First-principles data

| Crystal | Symmetry | Functional | Remark | Formation energy referenced to the Pnma phases of TiIr2 and TiCo2 [meV atom⁻¹] |
|---|---|---|---|---|
| Ti2CoIr3 intermetallic | Pmn21 | LDA | doubtful: it includes the strain energy of another functional's geometry | -0.019 |